First-principles data

Crystal & Symmetry & Case & Method & Result \\
\hline
Cd4ZnSeTe4 & I-4m2 & -2.25% biaxial strain in the (001) plane, other dimensions held & DFT-LDA & energy relative to the unstrained cell 10.92 meV/atom; mean in-plane stress, positive in tension -2.638 GPa \\
ScTlSnBr6 & P312 & -1.5% uniaxial strain along [1-100] & r2SCAN+rVV10 & energy relative to the unstrained cell 0.143 meV/atom; uniaxial stress, positive in tension -0.084 GPa \\
BaCdOPo & P6_3mc & +2.25% biaxial strain in the (10-10) plane & vdW-DF2 & energy relative to the unstrained cell 5.348 meV/atom; mean in-plane stress, positive in tension 1.148 GPa \\
AlGa2PAs2 & I-4m2 & +3% uniaxial strain along [100] & DFT (PBEsol) & energy relative to the unstrained cell 6.827 meV/atom; uniaxial stress, positive in tension 3.285 GPa \\
β-HfMo2O8 & C2/c & -1% biaxial strain in the (001) plane & DFT (PBEsol) & energy relative to the unstrained cell 1.658 meV/atom; mean in-plane stress, positive in tension -2.117 GPa \\
CuO & P4_2/mmc & +4.5% biaxial strain in the (100) plane & PET-MAD-S 1.6 (machine-learned potential) & energy relative to the unstrained cell 44.19 meV/atom; mean in-plane stress, positive in tension 14.26 GPa \\
Al3NPAs & Imm2 & -1% uniaxial strain along [010] & DFT (PBEsol) & energy relative to the unstrained cell 0.740 meV/atom; uniaxial stress, positive in tension -1.394 GPa \\
AlSb & F-43m & +1.5% biaxial strain in the (110) plane & AM05 & energy relative to the unstrained cell 4.395 meV/atom; mean in-plane stress, positive in tension 1.577 GPa \\
GaBP2 & P-4m2 & -1.2% biaxial strain in the (110) plane & rSCAN & energy relative to the unstrained cell 3.412 meV/atom; mean in-plane stress, positive in tension -2.939 GPa \\
KNa2ZnH5 & Immm & -1.5% biaxial strain in the (001) plane, other dimensions held & r2SCAN+D3(BJ)-ATM & energy relative to the unstrained cell 1.533 meV/atom; mean in-plane stress, positive in tension -1.349 GPa \\
CdGa4P4Se & R3m & +1% uniaxial strain along [0001] & r2SCAN meta-GGA & energy relative to the unstrained cell 1.027 meV/atom; uniaxial stress, positive in tension 1.523 GPa \\
θ-Al2O3 & C2/m & -1% uniaxial strain along [010] & MS-B86bl & energy relative to the unstrained cell 1.131 meV/atom; uniaxial stress, positive in tension -3.545 GPa \\
AcLaTl2Se2S2 & P2/m & +0.75% shear strain between [010] and [100] & r2SCAN meta-GGA & energy relative to the unstrained cell 0.138 meV/atom; shear stress 0.183 GPa \\
BC8 Si & - & +1% biaxial strain in the (111) plane, other dimensions held & MS1 & energy relative to the unstrained cell 2.641 meV/atom; mean in-plane stress, positive in tension 2.306 GPa \\
NaCl-type GaN & - & +2% uniaxial strain along [001], other dimensions held & rSCAN & energy relative to the unstrained cell 4.578 meV/atom; uniaxial stress, positive in tension 7.753 GPa \\
KAuO2 & Cmcm & +1.5% biaxial strain in the (001) plane, other dimensions held & optPBE-vdW & energy relative to the unstrained cell 1.456 meV/atom; mean in-plane stress, positive in tension 1.031 GPa \\
LiSi2P3 & Imm2 & +1.5% shear strain between [001] and [100] & SevenNet-l3i5 (machine-learned potential) & energy relative to the unstrained cell 0.500 meV/atom; shear stress 0.556 GPa \\
HfSSe & P3m1 & +2% biaxial strain in the (0001) plane, other dimensions held & rVV10 & energy relative to the unstrained cell 8.777 meV/atom; mean in-plane stress, positive in tension 2.786 GPa \\
Sr2HfO4 & Pbam & +3% biaxial strain in the (001) plane, other dimensions held & vdW-DF3-opt1 & energy relative to the unstrained cell 21.34 meV/atom; mean in-plane stress, positive in tension 7.402 GPa \\
scheelite SrWO4 & I4_1/a & -0.8% uniaxial strain along [110] & r2SCAN meta-GGA & energy relative to the unstrained cell 0.323 meV/atom; uniaxial stress, positive in tension -0.874 GPa \\
Ga2Al3P4As & Imm2 & -1.2% biaxial strain in the (010) plane & r2SCAN meta-GGA & energy relative to the unstrained cell 3.536 meV/atom; mean in-plane stress, positive in tension -2.284 GPa \\
SiN2 & Pa-3 & +2.4% biaxial strain in the (001) plane, other dimensions held & MACE-MPA-0 (machine-learned potential) & energy relative to the unstrained cell 15.81 meV/atom; mean in-plane stress, positive in tension 12.87 GPa \\
BN & F-43m & +2.25% shear strain between [110] and [001] & non-SCC DFTB (tight binding) & energy relative to the unstrained cell 3.152 meV/atom; shear stress 7.069 GPa \\
ordered GaSe0.5S0.5 & R3m & -0.5% uniaxial strain along [1-100] & r2SCAN+D3(BJ) & energy relative to the unstrained cell 0.187 meV/atom; uniaxial stress, positive in tension -0.522 GPa \\